Simulation summary

We ran GGA-PBE on Ag6CdLi5Sn4 in #42 and found that its electronic density of states near the Fermi level (within about 0.4 eV) is 0.278 states/eV per atom.
When Mn6Pt5Ni in Pmmm is calculated with SCAN, the electronic density of states near the Fermi level (within about 0.4 eV) is 0.282 states/eV per atom, the spin polarization near E_F is 1.95 % and the highest spin magnetic moment among all atomic sites is 4.094 μB.
We ran GGA-PBEsol on AgAlO8Te2 in #13 (with the lattice vectors of AgAlW2O8) and found that its electronic density of states near the Fermi level (within about 0.4 eV) is 0.205 states/eV per atom.
We ran GGA-PBE on AlFe2O4 spinel in #227 and found that its electronic density of states near the Fermi level (within about 0.4 eV) is 0.377 states/eV per atom, its spin polarization near E_F is -91.24 % and its highest spin magnetic moment among all atomic sites is 3.979 μB.
We ran GGA-PBEsol on Sc2Ta2Al3GaSi4 in C2 (-3% biaxial strain in the (001) plane, other dimensions held) and found that its electronic density of states near the Fermi level (within about 0.4 eV) is 0.640 states/eV per atom.
When AlAs3B2 in #155 is calculated with PBE+D3, the electronic density of states near the Fermi level (within about 0.4 eV) is 0.329 states/eV per atom.
When ordered Ta0.5Nb0.5C in #174 (+2.4% isotropic strain within the (0001) plane) is calculated with r²SCAN, the electronic density of states near the Fermi level (within about 0.4 eV) is 0.469 states/eV per atom, the E_strain is 15.08 meV per atom and the average in-plane normal stress (+ tensile, − compressive) is 8.537 GPa.
When GeO2Zn in #156 (at a pressure of 10 GPa) is calculated with DFT-LDA (remark: doubtful), the electronic density of states near the Fermi level (within about 0.4 eV) is 0.186 states/eV per atom.
We ran r²SCAN on HfMoN2 in #174 (+3% [0001] uniaxial strain) and found that its electronic density of states near the Fermi level (within about 0.4 eV) is 0.176 states/eV per atom.
We ran GGA-PBEsol on C8Hf6NbTa in #12 (-4.5% isotropic strain within the (001) plane) and found that its electronic density of states near the Fermi level (within about 0.4 eV) is 0.229 states/eV per atom, its E_strain is 99.75 meV per atom and its average in-plane normal stress (+ tensile, − compressive) is -31.14 GPa.
We ran WC on BiPd in #36 (+0.5% [100] uniaxial strain) and found that its electronic density of states near the Fermi level (within about 0.4 eV) is 0.473 states/eV per atom.
We ran TPSS on C6Mo5W in #38 and found that its electronic density of states near the Fermi level (within about 0.4 eV) is 0.212 states/eV per atom.
When C5GeSi5Sn in #156 is calculated with TPSS, the electronic density of states near the Fermi level (within about 0.4 eV) is 0.142 states/eV per atom.
When Cu2O4Sn in #227 is calculated with GGA-PBEsol, the electronic density of states near the Fermi level (within about 0.4 eV) is 0.589 states/eV per atom, the spin polarization near E_F is -68.21 % and the highest spin magnetic moment among all atomic sites is 0.606 μB.
When ordered W0.375Mo0.625N in #164 (at a pressure of 3 GPa) is calculated with PW91, the electronic density of states near the Fermi level (within about 0.4 eV) is 0.389 states/eV per atom.
When Nb5N6 in P63/mcm (+1% biaxial strain in the (11-20) plane) is calculated with r²SCAN (remark: doubtful), the electronic density of states near the Fermi level (within about 0.4 eV) is 0.286 states/eV per atom.
We ran r²SCAN on N2TaV in #174 (+2% isotropic strain within the (0001) plane) and found that its electronic density of states near the Fermi level (within about 0.4 eV) is 0.209 states/eV per atom.
When CNTaW in #174 is calculated with vdW-DF-cx, the electronic density of states near the Fermi level (within about 0.4 eV) is 0.156 states/eV per atom.
We ran r²SCAN on GaAl5N4As2 in P3m1 and found that its electronic density of states near the Fermi level (within about 0.4 eV) is 0.092 states/eV per atom.
When Br4Sb in #74 (with the lattice vectors of SbI4) is calculated with r2SCAN+rVV10, the electronic density of states near the Fermi level (within about 0.4 eV) is 0.529 states/eV per atom.
We ran DFT-LDA on Mo3ReS8 in #44 (-1.2% [100] uniaxial strain) and found that its electronic density of states near the Fermi level (within about 0.4 eV) is 0.225 states/eV per atom, its E_strain is 1.504 meV per atom and its uniaxial tensile stress (negative in compression) is -2.554 GPa.
We ran GGA-PBEsol on N6Nb2Ta3V in #174 (+0.5% [0001] uniaxial strain) and found that its electronic density of states near the Fermi level (within about 0.4 eV) is 0.166 states/eV per atom, its E_strain is 0.519 meV per atom and its uniaxial tensile stress (negative in compression) is 2.939 GPa.
When C4Hf2NbTa in #74 (ordered, space group Imma, 46% unlike pairs) is calculated with GGA-PBEsol, the electronic density of states near the Fermi level (within about 0.4 eV) is 0.282 states/eV per atom and the relative energy vs. P2/m ordering is -0.477 meV per atom.
We ran DFT-LDA on MoTaW2 in #12 (ordered, space group C2/m, 44% unlike pairs) and found that its electronic density of states near the Fermi level (within about 0.4 eV) is 0.452 states/eV per atom.
We ran optB88-vdW on W2Nb2SeTe7 in Pm and found that its electronic density of states near the Fermi level (within about 0.4 eV) is 0.450 states/eV per atom.
When Ag3Cu3Sn2 in #6 is calculated with WC, the electronic density of states near the Fermi level (within about 0.4 eV) is 0.264 states/eV per atom.
When FeO2Se2Ta in #10 (+0.75% [001] uniaxial strain) is calculated with GGA-PBEsol, the electronic density of states near the Fermi level (within about 0.4 eV) is 0.521 states/eV per atom, the highest spin magnetic moment among all atomic sites is 3.079 μB, the E_strain is 0.211 meV per atom and the uniaxial tensile stress (negative in compression) is 0.614 GPa.
We ran r2SCAN+SOC on HfZrVN3 in P3m1 (remark: doubtful) and found that its electronic density of states near the Fermi level (within about 0.4 eV) is 0.456 states/eV per atom.
When AuNi2Sn in #225 is calculated with DFT-LDA, the electronic density of states near the Fermi level (within about 0.4 eV) is 0.599 states/eV per atom.
When WMo3Te8 in Pm is calculated with PBE+D3(BJ), the electronic density of states near the Fermi level (within about 0.4 eV) is 0.352 states/eV per atom.
When Hf2Ti5N7 in Immm (-2.4% biaxial strain in the (001) plane) is calculated with GGA-PBE, the electronic density of states near the Fermi level (within about 0.4 eV) is 0.369 states/eV per atom.
We ran r²SCAN on Mo2O7Sr3 in #139 (with the lattice vectors of Sr3V2O7) and found that its electronic density of states near the Fermi level (within about 0.4 eV) is 0.340 states/eV per atom.